Calculated properties

With HSE06, we obtain for Ca2Cd3Se4Te (Cm) (+2.25% uniaxial strain along [100]) a lattice parameter a of 13.41 Å, a b lattice parameter of 5.856 Å, a c-axis length of 9.327 Å, a crystal density of 5.548 g/cm³, a mean nearest-neighbor separation of 2.831 Å and a shortest Cd–X distance (X in the first shell) of 2.739 Å.
With PET-MAD-S 1.6 (machine-learned potential), we obtain for ordered NbRh2Zn0.5Hg0.5 (Cmmm) (remark: doubtful: it relaxed to a cell whose proportions differ from the given one's by over 8%) a K0 of 215 GPa.
Calculations on NaCuS (P63/mmc) with vdW-DF2 yield a K0 of 40 GPa.
With r²SCAN+SOC, we obtain for hafnium nickel phosphide (HfNiP) (P-6m2) ((0001) plane strained biaxially by +2.4%) a volume per atom of 14.7 A^3/atom.